[harmonic transition-state theory on rev-vdW-DF2] the reaction CH3CH2OH* → CH3CH2O* + H* on Ru(0001) precovered with 1.3 PhEt per nm², 1.59 nm² cell, PhEt: ethylbenzene (remark: this method missed its lab check on clean surfaces' barriers; any barrier to entering the layer is left out): log10 of the reaction probability per collision from the gas (300 °C, if the layer doesn't block it) = -2.0
[DFT-PBEsol] NH2/NH-terminated β-Si3N4(0001) (6.0 NH2 nm⁻², 6.0 NH nm⁻²), band of the antisymmetric N-H stretch of weakly hydrogen-bonded NH2 bonded to Si (one mode per cell) at the reacting site after the step N-H* + HfCp(NMe2)3 → N-Hf(C5H5)(NMe2)2* + HNMe2, computational cell 1.5 nm² in area (remark: such values missed their lab check in r2SCAN+rVV10; the product may have lower forms): harmonic wavenumber = 3499 cm-1
[DFT-HSE06] 4H-SiC in P63mc, interstitial Ru, in the lowest form on its migration path (remark: a rival form or path lies close; not checked against measurements): lowest principal value of the elastic dipole (positive if it expands the crystal) (charge +2, Fermi level at the valence band top) = 5.7 eV, middle principal value of the elastic dipole (positive if it expands the crystal) (charge +2, Fermi level at the valence band top) = 21.0 eV, highest principal value of the elastic dipole (positive if it expands the crystal) (charge +2, Fermi level at the valence band top) = 21.0 eV
[DFT-HSE06] self-localized holes in the peroxide configuration (q = +2) in an amorphous Ga-Zn-O network with 1 Ga to every 5 Zn, on atoms at most a few Å from an O site at the VB maximum, starting Zn–O bond distances 1.89/1.90/1.92 Å (remark: a learned potential made the glass; not checked against measurements, and a related check on crystals missed; a single hole may be bound too weakly; one site in one model): effective correlation energy U = -0.15 eV